Simulation summary

Compound, Case, Functional, Remark, Bare-substrate work function [eV]
bare Ta(110), "ordered monolayer of the phosphonic acid C11H25O3P (R-PO(OH)2 → RPO3H* + ½ H2, R = undecyl), 5.21 molecules per nm², 2 per cell", optB88-vdW on rev-vdW-DF2 geometries, not checked against measurements; noisy by about 0.05 eV, 4.99
bare Pt(111), "ordered monolayer of the phosphonic acid C11H23O3P (R-PO(OH)2 → RPO3H* + ½ H2, R = undec-10-enyl), 3.75 molecules per nm², 1 per cell", optB88-vdW on rev-vdW-DF2 geometries, not checked against measurements; noisy by about 0.05 eV, 6.00
clean Cu(110) single-crystal surface, "ordered monolayer of the thiol C4H10S (R-SH → RS* + ½ H2, R = butyl), coverage 4.46 molecules nm⁻², 2 per surface cell", optB88-vdW on rev-vdW-DF2 geometries, not checked against measurements; noisy by about 0.05 eV, 4.74
bare Al(111), "ordered monolayer of the phosphonic acid C18H39O3P (R-PO(OH)2 → RPO3H* + ½ H2, R = octadecyl), 4.84 molecules per nm², 1 per cell", BEEF-vdW on rev-vdW-DF2 geometries, not checked against measurements, 4.32
clean Ir(111) single-crystal surface, "ordered monolayer of the sulfonic acid C12H26O3S (R-SO3H → RSO3* + ½ H2, R = dodecyl), coverage 5.24 molecules nm⁻², 1 per surface cell", rev-vdW-DF2, not checked against measurements, 5.79
bare (110)-oriented RuO₂ surface, "ordered monolayer of the thiol C18H38S (R-SH → RS* + H*, R = octadecyl, H* on a surface anion), coverage 3.4 molecules nm⁻², 2 per surface cell", r2SCAN+rVV10 on rev-vdW-DF2 geometries, not checked against measurements; r2SCAN+rVV10's magnetism here may be an artefact, 5.62
adsorbate-free θ-phase TaN(0001) with Ta as the top layer, "ordered monolayer of the phosphonic acid C8H19O3P (R-PO(OH)2 → RPO3H* + ½ H2, R = octyl), coverage 3.36 molecules nm⁻², 1 per surface cell", optB88-vdW on rev-vdW-DF2 geometries, not checked against measurements; noisy by about 0.05 eV, 5.26